r²SCAN+rVV10 gives the etch step O3(g) → 3 O (each on 3 W) (O3 breaking its O-O bond) on bare W(110) (1.13 nm² cell) (remark: not checked against measurements) an energy of the product relative to the separated reactants of -14.95 eV.

rev-vdW-DF2 predicts that the reaction Al(CH3CH(CH2)CH3)2(Me-amd)* → Al(CH3CH(CH2)CH3)2* + Me-amd* on Al-terminated RuAl(100) (Me-amd: N,N'-dimethylacetamidinate) (remark: this method puts whole depositions too far uphill) has a reaction energy at infinite separation of the adsorbed species of -0.11 eV.

optB88-vdW//rev-vdW-DF2 predicts that C$_{2}$H$_{5}$(a) → C$_{2}$H$_{4}$(a) + H(a) on the Mo(321) facet (remark: not checked against measurements) has a reaction energy at infinite separation of the adsorbed species of -0.27 eV.

RPBE//rev-vdW-DF2 gives scission of CHNH$_{2}$* into CNH$_{2}$* and H* on the (100) face of the δ phase of Ni$_{2}$Si terminated by Ni (axes b < a < c) (remark: not checked against measurements) a reaction energy at infinite separation of the adsorbed species of 0.47 eV.

RPBE//r²SCAN+rVV10 predicts that the reaction Cl* + H* → HCl(g) (recombinative desorption) at the two atoms of one dimer (Si-Cl and Si-H) on otherwise pristine Si(001)-2×1 surface except for one As atom located just underneath the site (2.36 nm² surface cell) (remark: not checked against measurements) has a ΔE$_{rxn}$ (separated products) of 2.32 eV.

optB88-vdW//rev-vdW-DF2 gives CHC(CH)N* → CHCCH* + N* on Si-terminated CoSi$_{2}$(111) with 16.1 Si/nm² preadsorbed (surface cell area 1.12 nm²) (remark: not checked against measurements; the surface itself rearranges; the products may have a lower form, or attract) a reaction energy at infinite separation of the adsorbed species of -0.43 eV.

rev-vdW-DF2 gives CH$_{2}$CHCH$_{2}$(a) → CH$_{2}$CCH$_{2}$(a) + H(a) on the Ru(0001) facet (remark: not checked against measurements) a reaction energy at infinite separation of the adsorbed species of -0.11 eV.

rev-vdW-DF2 predicts that the reaction H2* + F* → HF* + H* on Si-terminated MnP-type RhSi(011) (axes b < a < c) (remark: not checked against measurements) has a reaction energy at infinite separation of the adsorbed species of 1.06 eV.

r²SCAN+rVV10 predicts that the etch step (*N)SiF3 + HF(g) + H2O(g) → *NH + H2O(g) + SiF4(g) (HF breaking the last Si-N back bond, with H2O as the proton's relay; once the site has reacted with 2 HF; the site also has a dative bond to *NH2) on NH$_{2}$/NH-terminated a-Si$_{3}$N$_{4}$ (4.3 NH$_{2}$ nm⁻², 4.3 NH nm⁻²) (1.16 nm² surface cell, reaction at Si breaking its 1.72 Å bond, initial-state bond distances 1.61, 1.61, 1.63 Å (F) and 1.72, 2.15 Å (N)) (remark: not checked against measurements; its edge-sharing tetrahedra may be unusually reactive; one patch of a glass that a learned potential made; one site of one small amorphous model; the surface is metastable, as it has a lower form) has an E(separated products) − E(separated reactants) of -0.49 eV, a ΔE (separated reactants → adsorbed products) of -1.96 eV and a product desorption energy (total for both gas molecules) of 1.47 eV.

RPBE//r²SCAN+rVV10 gives the reaction N-H* + TiCl4 → N-TiCl3* + HCl (first ligand exchange) on AlN(10$\bar{1}$0) with NH$_{2}$ on every surface Al and H on every surface N, one per atom (0.93 nm² surface cell) (remark: not checked against measurements; other bonds change too) an energy of reaction between isolated reactants and isolated products of 0.47 eV, a ΔE$_{rxn}$ from the separated reactants to the adsorbed products, prior to desorption of -0.30 eV and an E$_{des}$ (product) of 0.77 eV.

HSE06-D3(BJ)//r²SCAN+rVV10 predicts that the etch step (*Si)GeH3 + H(g) → *Si• + GeH4(g) (H• breaking the last Ge-Si back bond, from the Ge side; once the site has reacted with 2 H2) on Si$_{0.5}$Ge$_{0.5}$(100)-(2×1), with one H on each dimer atom (Ge site with initial d(Ge–H) = 1.53, 1.53, 1.54 Å and d(Ge–Si) = 2.39 Å, 1.22 nm² supercell) (remark: not checked against measurements; one random arrangement of the alloy) has an E$_{rxn}$, isolated reactants to isolated products of -0.98 eV, a ΔE$_{rxn}$ (separated reactants → adsorbed products, before desorption) of -1.35 eV and a reaction energy of the product desorption step of 0.37 eV.

rev-vdW-DF2 gives CH$_{3}$NCH$_{2}$* → CH$_{3}$NCH* + H* on Al/Co-terminated CoAl(110) (remark: not checked against measurements) a reaction energy at infinite separation of the adsorbed species of -0.55 eV.

RPBE//rev-vdW-DF2 gives the transfer of one H atom from adsorbed cyclo[CH$_{2}$CH$_{2}$CHCHCH] to the Si-terminated (10$\bar{1}$2) face of TaSi$_{2}$ to leave adsorbed CpH (remark: not checked against measurements) a reaction energy at infinite separation of the adsorbed species of 0.40 eV.

r²SCAN+rVV10 predicts that the reaction HfCp(NMe2)3 → Hf(C5H5)(NMe2)2* + NMe2* (HfCp(NMe2)3 = (cyclopentadienyl)tris(dimethylamido)hafnium) at a full inhibitor layer of ethanol (bound by EtOH → C2H5O* + ½ H2; 4.7 per nm²) on clean Cu(111) surface (1.48 nm² supercell) (remark: not checked against measurements; a surface atom is drawn up, over an unknown barrier; includes a rearrangement of the surface; the inhibitors move aside, over an unknown barrier) has a final-state energy with products adsorbed, relative to reactants at infinite separation of 0.41 eV.

r²SCAN+rVV10//rev-vdW-DF2 gives the reaction Mo((CH3)3CN)2(N(CH3)2)* → Mo((CH3)3CN)(N(CH3)2)* + (CH3)3CN* on Si-terminated hexagonal MoSi2(10-11) (remark: this method puts whole depositions too far uphill) a reaction energy at infinite separation of the adsorbed species of -0.51 eV.

r²SCAN+rVV10//rev-vdW-DF2 predicts that the splitting of adsorbed SiHI into adsorbed SiH and one iodine adatom on the silicon-terminated (210) face of TiSi (axis lengths b < c < a) (remark: not checked against measurements) has a reaction energy at infinite separation of the adsorbed species of 0.15 eV.

optB88-vdW//rev-vdW-DF2 predicts that SiH$_{2}$F* → SiH$_{2}$* + F* on the Si-terminated NiSi$_{2}$(111) surface (remark: not checked against measurements) has a reaction energy at infinite separation of the adsorbed species of -0.03 eV.

r²SCAN on r²SCAN+rVV10 geometries gives the reaction Si-O + HF → Si-F + H-O of one molecule with one Si-O bond in amorphous Hf2Si2O5N2 (at one 1.59 Å bond picked as typical, with the attacked Si bonded to 2 O and 2 N, and the leaving O to 1 Si and 1 Hf at an angle of 171° to the bond) (remark: the same calculation in r2SCAN+rVV10 missed its lab check on reaction energies; a learned potential made the glass; other bonds change too; the search is unsure in glasses with a metal; the attacked bond doesn't fully break) a reaction energy relative to the gas-phase molecule and the pristine glass (negative = exothermic) of -0.29 eV.

r²SCAN+rVV10//rev-vdW-DF2 predicts that the reaction CNH* → CN* + H* on Al/Sc-terminated Al3Sc(111) (remark: not checked against measurements; the surface itself rearranges) has a reaction energy at infinite separation of the adsorbed species of -0.49 eV.

r²SCAN+rVV10//rev-vdW-DF2 gives the elementary step Ta(HI)(NH)I(ad) → Ta(NH)I(ad) + HI(ad) on ε-TaN(10$\bar{1}$1) terminated by N atoms (remark: this method puts whole depositions too far uphill) a reaction energy at infinite separation of the adsorbed species of -0.26 eV.

r²SCAN+rVV10//rev-vdW-DF2 gives cyclo[CH$_{2}$CH$_{2}$CH$_{2}$CH$_{2}$CH$_{2}$]* + * → cyclo[CH$_{2}$CH$_{2}$CH$_{2}$CH$_{2}$CH]* + H* over Co(0001) (remark: not checked against measurements) a reaction energy at infinite separation of the adsorbed species of -0.15 eV.

RPBE//rev-vdW-DF2 predicts that the reaction CH3CH2CH2CH2* → CH3CH2CH2CH* + H* on Rh(211) (remark: not checked against measurements) has a reaction energy at infinite separation of the adsorbed species of -0.17 eV.

HSE06-D3(BJ)//r²SCAN+rVV10 predicts that the ligand transfer F* + BBr3 → Br* + BFBr2, which hands Br to a top Al atom (originally bonded to 5 F) on α-AlF$_{3}$(01$\bar{1}$2) (CN = 5 site) (1.92 nm² surface cell) (remark: not checked against measurements; the ligand ends on another atom) has an E$_{rxn}$, isolated reactants to isolated products of -0.36 eV and a reaction energy of the product desorption step of 0.96 eV.

rev-vdW-DF2 on r²SCAN+rVV10 geometries gives the reaction La-O + HF → La-F + H-O of one molecule with one La-O bond in La$_{2}$O$_{3}$ with an amorphous structure (mean of representative bonds, n = 3) (remark: the same calculation in r2SCAN+rVV10 missed its lab check on reaction energies; a learned potential made the glass; the search is unsure in glasses with a metal; at some sites the attacked bond doesn't fully break) a reaction energy relative to the gas-phase molecule and the pristine glass (negative = exothermic) of -1.31 eV.